Simulation summary

Formula	Symmetry	System	Method	Result
ZnTiB2O6	P21/c	absolute temperature 600 K	DFT-r2SCAN	cubic-to-harmonic force ratio in percent at classical thermal displacements 19; percent of heat-carrying phonon scattering due to four-phonon processes 20; coherence contribution to lattice thermal conductivity in percent 40
V3OF5	C2/m	absolute temperature 600 K	r2SCAN+U	cubic-to-harmonic force ratio in percent at classical thermal displacements 27; percent of heat-carrying phonon scattering due to four-phonon processes 16; coherence contribution to lattice thermal conductivity in percent 18
MgZn4S5 (magnesium zinc sulfide)	P3m1	absolute temperature 600 K	DFT-r2SCAN	cubic-to-harmonic force ratio in percent at classical thermal displacements 29; percent of heat-carrying phonon scattering due to four-phonon processes 21
ScGeNbO6	P42nm	absolute temperature 600 K	DFT-r2SCAN	cubic-to-harmonic force ratio in percent at classical thermal displacements 19; percent of heat-carrying phonon scattering due to four-phonon processes 9; coherence contribution to lattice thermal conductivity in percent 24
Ca5VN5 (calcium vanadium nitride)	Pbcm	absolute temperature 600 K	DFT-r2SCAN	cubic-to-harmonic force ratio in percent at classical thermal displacements 19; percent of heat-carrying phonon scattering due to four-phonon processes 10; coherence contribution to lattice thermal conductivity in percent 32
TiVN2	P4/mmm	at 300 K	DFT-r2SCAN	cubic-to-harmonic force ratio in percent at classical thermal displacements 14; percent of heat-carrying phonon scattering due to four-phonon processes 31; coherence contribution to lattice thermal conductivity in percent 1
polar orthorhombic HfO2	Pca21	absolute temperature 300 K	DFT-r2SCAN	cubic-to-harmonic force ratio in percent at classical thermal displacements 12; percent of heat-carrying phonon scattering due to four-phonon processes 3; coherence contribution to lattice thermal conductivity in percent 3
GaAlSbAs	R3m	at 600 K	r2SCAN+rVV10	cubic-to-harmonic force ratio in percent at classical thermal displacements 23; percent of heat-carrying phonon scattering due to four-phonon processes 23; coherence contribution to lattice thermal conductivity in percent 1